| formula | space group | method | remark | mixing energy relative to RbKHgTe and RbKHgSe in the F-43m structure [meV per atom] |
|---|---|---|---|---|
| Rb3K3Hg3TeSe2 | Imm2 | PBEsol+D3 | doubtful: it includes the strain energy of another functional's geometry | -1.652 |